Simulation summary

[r²SCAN] LuGeNO2 (Imma): density = 9.235 g/cm³, mean distance to the nearest neighbour = 1.991 Å, lattice constant a = 5.269 Å, lattice constant b = 7.397 Å, lattice constant c = 5.418 Å, mean distance from the Lu site to its 5 nearest neighbours = 2.314 Å